| Formula | Space group | Case | Functional | Remark | Result |
|---|---|---|---|---|---|
| Be4Se3O | P-43m | - | PET-OMat-S (machine-learned potential) | - | volume per atom 14.3 Å^3/atom |
| beryllium zinc cadmium selenide (Be2ZnCdSe4) | Pm | - | r²SCAN+D3(BJ)-ATM | - | mean electronic dielectric constant ε∞ 6.080; orientationally averaged refractive index in the long-wavelength limit 2.466 |
| LaThN2I | P21/m | - | HSE06 | - | lowest optical-branch frequency at the BZ center (negative for an imaginary mode) 33.07 cm⁻¹ |
| silver niobium oxide (AgNb3O8) | C2/c | - | HSE06 | - | calculated band gap 3.24 eV |
| WOBr3 | C2/m | +2% [100] uniaxial strain, lateral dimensions fixed | rVV10 | - | lowest optical-branch frequency at the BZ center (negative for an imaginary mode) 30.12 cm⁻¹ |
| Ca3YLu2Ni6 | Cmmm | - | r²SCAN+rVV10 | - | volume per atom 18.7 Å^3/atom |
| SrCoF6 | R-3m | +1.5% uniaxial strain along [1-100] | PBEsol | doubtful | volume per atom 12.1 Å^3/atom |
| LaPtSiN | P4/nmm | - | WC | - | calculated band gap 0.00 eV |